RPBE//rev-vdW-DF2 predicts that the reaction Ru(EtCp)(dmpd)* → Ru(cyclo[C(CHCH3)CHCHCHCH])(dmpd)* + H* on Ru(0001) precovered with 10.1 H per nm² (1.59 nm² cell, dmpd: 2,4-dimethylpentadienyl) (remark: the search may have missed a lower arrangement of the layer; any barrier to entering the layer is left out) has an energy of the transition state relative to the gas-phase reactant of 1.63 eV.